DFT results

PdMn$_4$Ti$_5$ (P4/mmm) | r2SCAN | volume: 13.9 Å³ per atom
ZnSc6Se3S2 (C2/m) | r2SCAN | plasma frequency: 3.22 eV | rms Fermi velocity: 4.59 ×10⁵ m/s | resistivity times mean free path: 22.4 ×10⁻¹⁶ Ω m² | lowest plasma frequency: 2.73 eV | highest plasma frequency: 3.45 eV | resistivity times mean free path along best axis: 19.6 ×10⁻¹⁶ Ω m²
C$_{13}$H$_{13}$N$_3$OS (P2$_1$) | r2SCAN + SOC | valence spin splitting: 0.00 meV | conduction spin splitting: 0.00 meV
Ga$_3$Ti$_{10}$Sb$_3$ (P-62m) | r2SCAN | interband ε2 (3 eV): 11 | interband ε2 (5 eV): 9.5
Pd$_6$IrMn (Fm-3m) | r2SCAN | wavelength (dip in reflectance): 420 nm | reflectance (dip in reflectance): 57 %
ScYSb$_2$ (R-3m) | HSE06 | calculated band gap with spin-orbit coupling: 0.00 eV
AlIn$_3$Ba (I4mm) | r2SCAN | field gradient Vzz (Ba): 3.06 ×10²¹ V/m² | field gradient's asymmetry (Ba): 0.00 | quadrupole coupling size (Ba): 17.4 MHz | highest NQR line (Ba): 8.72 MHz | field gradient Vzz (Al): -0.50 ×10²¹ V/m² | field gradient's asymmetry (Al): 0.00
Ga$_2$Ag$_{10}$Sr (Fmmm) | r2SCAN | plasma frequency: 5.29 eV | rms Fermi velocity: 8.52 ×10⁵ m/s | resistivity times mean free path: 15.7 ×10⁻¹⁶ Ω m² | lowest plasma frequency: 4.82 eV | highest plasma frequency: 5.55 eV | resistivity times mean free path along best axis: 14.2 ×10⁻¹⁶ Ω m²
BaAu6Al (P4/mmm) | r2SCAN | field gradient Vzz (Ba): 3.79 ×10²¹ V/m² | field gradient's asymmetry (Ba): 0.00 | quadrupole coupling size (Ba): 21.6 MHz | highest NQR line (Ba): 10.8 MHz | field gradient Vzz (Al): 0.04 ×10²¹ V/m² | field gradient's asymmetry (Al): 0.00
Sn$_2$InCo$_3$ (P6/mmm) | r2SCAN | permittivity at 633 nm (ε1): 3.1 | permittivity at 633 nm (ε2): 17
Sn$_4$CuS$_8$ (F-43m) | r2SCAN | colour CIELAB (L*): 57 | colour CIELAB (a*): -1 | colour CIELAB (b*): -3 | colour CIELAB (C*): 3
Pd$_2$ThGd (Amm2) | r2SCAN | interband ε2 (0.5 eV): 71 | interband ε2 (0.75 eV): 46 | interband ε2 (1 eV): 26 | interband ε2 (1.25 eV): 20 | interband ε2 (1.5 eV): 17 | interband ε2 (2 eV): 15
C$_{22}$H$_{32}$CoN$_2$O$_{10}$ (P1) | r2SCAN+rVV10 | volume: 8.3 Å³ per atom
Pb$_2$AgLiF$_6$ (R-3) | r2SCAN shifted to the HSE06 gap | onset of direct absorption at 1 per μm: 5.23 eV | calculated onset above band gap: 0.22 eV | onset of direct absorption at 10 per μm: 6.08 eV | direct absorption at 589 nm: 0.00 per μm | efficiency of an ideal solar cell 0.5 μm thick by direct absorption: 0.0 %
CoUSbH$_2$ (P6$_3$/mmc) | r2SCAN | volume: 13.4 Å³ per atom
Ag$_5$IrMg$_6$ (Immm) | r2SCAN | permittivity at 633 nm (ε1): -12 | permittivity at 633 nm (ε2): 12
MgNa$_4$TeO$_6$ (C2) | r2SCAN | electrons per atom (filled shells, Te 5s): 0.7 | band centre from the valence band top (filled shells, Te 5s): -8.48 eV | electrons per atom (filled shells, Te 5p): 1.3 | band centre from the valence band top (filled shells, Te 5p): -4.41 eV | electrons per atom (filled shells, O 2p): 5.2 | band centre from the valence band top (filled shells, O 2p): -1.52 eV
RbSbS2 (P-1) | r2SCAN+rVV10 | distance to the next valence band: 0.02 eV
Nb$_2$Sb$_2$S$_7$ (Imm2) | r2SCAN+rVV10 | formation energy: -0.72 eV per atom
ordered GeSe$_{1.5}$S$_{0.5}$ (Cm) | r2SCAN+rVV10 | volume: 28.3 Å³ per atom
Rh$_2$Ca$_3$As$_4$ (C2/m) | r2SCAN | mean Bader charge (Ca): 1.41 e | mean Bader charge (Rh): -0.49 e | mean Bader charge (As): -0.81 e
CrCmOS$_2$ (C2/m) | r2SCAN | energy above hull: 0.0 meV/atom | cohesive energy: 5.37 eV/atom | density: 7.63 g/cm³ | net moment: 0.00 μB per formula unit | formation energy with spin-orbit coupling: -2.156 eV/atom
YSc5Pt6 (Cmmm) | r2SCAN | mean Bader basin volume (Y): 13.7 Å³ | mean Bader basin volume (Sc): 10.2 Å³ | mean Bader basin volume (Pt): 25.8 Å³
Cs6Br3ClF2 (C2/m) | r2SCAN+rVV10 | energy above hull: 67 meV/atom | cohesive energy: 3.34 eV/atom | density: 4.06 g/cm³
Y6CoSe5 (C2/m) | r2SCAN | formation energy: -1.75 eV per atom
Al$_2$Bi$_2$Cs$_2$O$_7$ (P-3m1) | r2SCAN | mean electron effective mass: 0.77 electron masses
Zn$_6$ZrSc (Amm2) | r2SCAN | plasma frequency: 3.97 eV | rms Fermi velocity: 5.33 ×10⁵ m/s | resistivity times mean free path: 18.4 ×10⁻¹⁶ Ω m² | lowest plasma frequency: 3.87 eV | highest plasma frequency: 4.13 eV | resistivity times mean free path along best axis: 15.1 ×10⁻¹⁶ Ω m²
Nb3VW4 (P4/mmm) | r2SCAN | width of hyperbolic range: 0.00 eV | mean interband ε2 from 800 to 2500 nm: 28
AlSbO3 (R-3) | r2SCAN+rVV10 | gap slope with pressure: -139 meV/GPa | calculated gap slope with log volume: 3.40 eV | calculated least direct gap slope with log volume: 2.77 eV | hydrostatic bulk modulus: 24.4 GPa
monoclinic UBr3F (C2/m) | r2SCAN+rVV10 | electron mass within layers: 11 m_e | electron density of states mass: 7.3 m_e | effective density of conduction states at 300 K: 4.9e+20 per cm³ | distance to the next conduction band of its spin: 0.00 eV | distance to the conduction bottom of the other spin: 0.73 eV | hole mass: 13 m_e
rhombohedral RaTcF6 (R-3m) | r2SCAN | electron density of states mass: 21 m_e | effective density of conduction states at 300 K: 2.5e+21 per cm³ | distance to the next conduction band of its spin: 0.00 eV | hole mass: 16 m_e | hole density of states mass: 19 m_e | effective density of valence states at 300 K: 2.1e+21 per cm³
Ti4Al (Imma) | r2SCAN | nearest neighbours (Ti–Ti): 2.63 Å | nearest neighbours (Ti–Al): 2.78 Å